DFT results

crystal	system	method	shortest Rh–Al bond length between adsorbate and surface [Å]	shortest rhodium-rhodium bond from adsorbate to surface [Å]	rhodium–carbon bond length in the adsorbate [Å]	carbon–oxygen bond length in the adsorbate [Å]
Rh(CO) adsorbed on Al/Rh-terminated RhAl(110) precovered with 4.9 AlCl per nm²	1.01 nm² cell	rev-vdW-DF2	2.56	2.91	1.90	1.15